HSE06 hybrid DFT predicts that Si6Se (Pmma) has a calculated band gap of 0.17 eV.

HSE06 hybrid DFT predicts that V<sub>2</sub>CuAg<sub>5</sub>O<sub>8</sub> (P1) has a calculated band gap of 1.90 eV.

r2SCAN meta-GGA gives V2Pd2N (R-3m) a calculated band gap of 0.00 eV.

HSE06 hybrid DFT gives Y<sub>3</sub>RbTe<sub>8</sub> (P2<sub>1</sub>/c) a calculated band gap of 0.69 eV.

HSE06 hybrid DFT predicts that Ta<sub>2</sub>Cd<sub>4</sub>O<sub>9</sub> (Cc) has a calculated band gap of 3.87 eV.

G0W0 with spin-orbit coupling predicts that MgCa<sub>3</sub>Te<sub>2</sub>Se<sub>2</sub> (Pmm2) has a calculated band gap of 3.02 eV.

HSE06 hybrid DFT predicts that ThSiO4 (I41/amd) has a calculated band gap of 6.92 eV.

HSE06 hybrid DFT predicts that Hf<sub>2</sub>YRbO<sub>6</sub> (P2<sub>1</sub>/c) has a calculated band gap of 5.70 eV.

r2SCAN+rVV10 gives Be<sub>3</sub>MgTeSe<sub>3</sub> (P6<sub>3</sub>mc) a calculated band gap of 3.39 eV.

r2SCAN meta-GGA predicts that Zr<sub>7</sub>O<sub>16</sub>Te (P1) has a calculated band gap of 3.54 eV.

HSE06 hybrid DFT predicts that CaY5Be4P8ON21 (Cm) has a calculated band gap of 3.58 eV.

r2SCAN meta-GGA predicts that RuTi<sub>16</sub>Mg<sub>15</sub>O<sub>48</sub> (R3) has a calculated band gap of 1.75 eV.